crystal  space group  case  functional  result
TaNiSi  R-3m  (11-20) surface, 3.9 Å film  MS-B86bl  DOS within ~0.2 eV of EF 0.943 states/eV per atom
LaCu2P2  P-3m1  -  rMS-RPBEl  DOS within ~0.2 eV of EF 0.577 states/eV per atom
hexagonal Al6ZrSc2  P6/mmm, hexagonal  -  r²SCAN+rVV10  DOS within ~0.2 eV of EF 0.307 states/eV per atom
MAX-phase GaMo2C  -  -  HSE06 hybrid DFT  DOS within ~0.2 eV of EF 0.444 states/eV per atom
rhombohedral Mo2Ti3 (0001) surface  R-3m, rhombohedral  18.3 Å thick  rVV10  DOS within ~0.2 eV of EF 1.277 states/eV per atom
rhombohedral Bi8Pd3Pt (0001) surface  R-3, rhombohedral  11.7 Å thick  optB88-vdW  DOS within ~0.2 eV of EF 0.461 states/eV per atom
tetragonal CaSrSi4 (1 0 0) surface  I-4m2, tetragonal  6.5 Å thick  r2SCAN meta-GGA  DOS within ~0.2 eV of EF 0.407 states/eV per atom
tetragonal Al5PtRh4 (1 1 0) surface  P4/mmm, tetragonal  8.3 Å thick  r2SCAN meta-GGA  DOS within ~0.2 eV of EF 0.422 states/eV per atom
hexagonal MoCoAs2  P63/mmc, hexagonal  -  HSE06 hybrid DFT  DOS within ~0.2 eV of EF 0.403 states/eV per atom
BaPdZnSb2  P4/nmm  -  HSE03+SOC  DOS within ~0.2 eV of EF 0.267 states/eV per atom
monoclinic Bi3Y6TeSe2 (0 1 0) surface  C2/m, monoclinic  19.2 Å thick  BEEF-vdW  DOS within ~0.2 eV of EF 0.527 states/eV per atom
monoclinic Ga2PtY2 (0 1 0) surface  C2/m, monoclinic  6.4 Å thick  r2SCAN meta-GGA  DOS within ~0.2 eV of EF 0.829 states/eV per atom
Mg6In2N  Fm-3m  (111) surface, 10.2 Å film  r²SCAN+D3(BJ)-ATM+SOC  DOS within ~0.2 eV of EF 0.479 states/eV per atom
orthorhombic La5PAs4 (1 0 0) surface  Immm, orthorhombic  6.5 Å thick  HSE06 hybrid DFT  DOS within ~0.2 eV of EF 0.357 states/eV per atom
hexagonal MnSr3N3 (0001) surface  P63/m, hexagonal  5.2 Å thick  DFT (PBEsol)  DOS within ~0.2 eV of EF 0.565 states/eV per atom; DOS spin polarization near EF 73.70 %; largest atomic spin magnetic moment 0.436 Bohr magnetons
orthorhombic PdLaMg2  Cmcm, orthorhombic  -  rev-vdW-DF2  DOS within ~0.2 eV of EF 0.603 states/eV per atom